First-principles data

[r²SCAN+SOC] tetragonal Pd2Pt5In in I4/mmm (remark: doubtful: it includes the strain energy of another functional's geometry): formation energy = -0.21 eV per atom
[vdW-DF2] orthorhombic antiperovskite Ca3SiO in Pnma, -2.25% uniaxial deformation along [100]: energy relative to the unstrained cell = 3.587 meV/atom, uniaxial stress, positive in tension = -2.339 GPa